α-cristobalite SiO$_2$(101) with a single-silanol density of 4.9 nm⁻², band of the Hf-O stretch of O bonded to Ge and Hf (mixed with the skeletal bend at Ge bonded to four O; one mode per cell) at the reacting site after the step Ge-O-H* + Hf(NMe2)4 → Ge-O-Hf(NMe2)3* + HNMe2 (earlier: GeCl4 binds at O-H and loses Cl as HCl, then H2O replaces the grafted group's Cl with OH, releasing HCl (three times)), 1.6 nm² cell / r2SCAN+rVV10 (remark: such values missed their lab check in r2SCAN+rVV10; the product may have lower forms; less sure, as it couples to atoms that were held) / harmonic frequency 478 cm⁻¹